Simulation summary

Q: What does r²SCAN give for an O atom (bonded to 2 Ga and 1 Zn; 3.81 Å from the defect) at interstitial H (charge -1; as H on metal; nearest metals In at 1.9 Å, In at 2.2 Å, Ga at 2.6 Å, Ga at 2.6 Å and Zn at 2.8 Å) in amorphous InGaZnO4 (remark: not checked against measurements; a learned potential made the glass; usually not the lowest form at this charge; without the cell's charged background, about 0.2 eV higher per unit of positive charge; with the core hole its sign may differ)?
A: The initial-state oxygen 1s core-electron binding energy minus its mean value in the film without defects is -0.01 eV and the initial-state chemical shift of the O 1s XPS binding energy from the same atom's defect-free value is -0.14 eV.